With r²SCAN-D4//ωB97X-D3(BJ), we obtain for ion-pair production in the gas phase (e + CoBr(CO) → Co(CO)⁺ + Br⁻ + e) (remark: not checked against measurements) a thermochemical threshold E_th(0 K) of 8.08 eV.

Calculations on the gas-phase dissociative electron attachment e⁻ + AlCl(NMe3) → AlCl⁻ + NMe3 with ωB97M-V//ωB97X-D3(BJ) (remark: not checked against measurements) yield a thermochemical threshold E_th(0 K) of 0.58 eV.

With ωB97M-V//ωB97X-D3(BJ), we obtain for electron ionization of gaseous CrO2(NH2)2 with neutral loss of CrO2(NH2) to leave NH2⁺ and 2 free electrons (remark: not checked against measurements; unsure, as CCSD(T) disagrees; the double hybrid and the other functionals disagree; a structure keeps a stray imaginary mode) a thermochemical threshold E_th(0 K) of 13.59 eV.

Calculations on dissociative electron attachment to gas-phase Y(SiH3)Cl2 forming SiH3⁻ and YCl2 with r²SCAN-D4//ωB97X-D3(BJ) (remark: not checked against measurements) yield a thermochemical threshold E_th(0 K) of 1.03 eV.

With r²SCAN-D4//ωB97X-D3(BJ), we obtain for the dissociation of an isolated AsOF2 molecule into AsOF and F⁻ upon capture of a free electron (remark: not checked against measurements) a thermochemical threshold E_th(0 K) of -0.60 eV.

With B2GP-PLYP-D3(BJ)//ωB97X-D3(BJ), we obtain for the gas-phase dissociative ionization e⁻ + InMe(iBu) → In(iBu) + CH3⁺ + 2 e⁻ (remark: not checked against measurements) a thermochemical threshold E_th(0 K) of 10.81 eV.

Calculations on the reaction SnHBr(g) + e⁻ → SnBr⁺(g) + H(g) + 2e⁻ with PBE0-D3(BJ)//ωB97X-D3(BJ) (remark: not checked against measurements) yield a thermochemical threshold E_th(0 K) of 9.52 eV.

Calculations on the gas-phase dissociative ionization e⁻ + RuCpCl(CO)2 → RuCpCl(CO) + CO⁺ + 2 e⁻ with PBE0-D3(BJ)//ωB97X-D3(BJ) (remark: not checked against measurements) yield a thermochemical threshold E_th(0 K) of 15.67 eV.

Calculations on the gas-phase electron-impact dissociative ionization e + CH2FCN → CH2F⁺ + CN + 2e (parent molecule: fluoroacetonitrile) with ωB97M-V//ωB97X-D3(BJ) yield a thermochemical threshold E_th(0 K) of 14.16 eV.

With B2GP-PLYP-D3(BJ)//ωB97X-D3(BJ), we obtain for the gas-phase dissociative ionization e⁻ + SiHMe2Cl → SiMe2Cl + H⁺ + 2 e⁻ (remark: not checked against measurements) a thermochemical threshold E_th(0 K) of 17.45 eV.

With r²SCAN-D4//ωB97X-D3(BJ), we obtain for the gas-phase dissociative ionization e⁻ + FeF(CO)4 → Fe(CO)4⁺ + F + 2 e⁻ (remark: not checked against measurements; a ground state's spin is unsure) a thermochemical threshold E_th(0 K) of 11.50 eV.

With PBE0-D3(BJ)//ωB97X-D3(BJ), we obtain for ion-pair production in the gas phase (e + IrF(CO)3 → Ir(CO)3⁺ + F⁻ + e) (remark: not checked against measurements) a thermochemical threshold E_th(0 K) of 9.08 eV.

With PBE0-D3(BJ)//ωB97X-D3(BJ), we obtain for the gas-phase reaction e + Ga(SH) → SH⁺ + Ga + 2e (remark: not checked against measurements) a thermochemical threshold E_th(0 K) of 13.90 eV.

Calculations on the gas-phase dissociative ionization e⁻ + InMe(SiMe3) → In(SiMe3) + CH3⁺ + 2 e⁻ with PBE0-D3(BJ)//ωB97X-D3(BJ) (remark: not checked against measurements) yield a thermochemical threshold E_th(0 K) of 11.44 eV.

Calculations on the gas-phase dissociative electron attachment e⁻ + SiH(OEt)2 → Si(OEt)2 + H⁻ with PBE0-D3(BJ)//ωB97X-D3(BJ) (remark: not checked against measurements) yield a thermochemical threshold E_th(0 K) of 1.20 eV.

Calculations on the gas-phase dissociative electron attachment e⁻ + HfH(NMe2) → Hf(NMe2) + H⁻ with PBE0-D3(BJ)//ωB97X-D3(BJ) (remark: not checked against measurements; the spin-orbit correction may lower a closed shell slightly too much) yield a thermochemical threshold E_th(0 K) of 2.27 eV.